[r²SCAN] monoclinic ZrO2, Ta_Zr-Cl_O, O site (3 × Zr, 2.05–2.16 Å), q = -2 (remark: such values missed their lab check): initial-state O 1s BE shift vs. pristine bulk (one atom, 4.7 Å from defect center) = -0.49 eV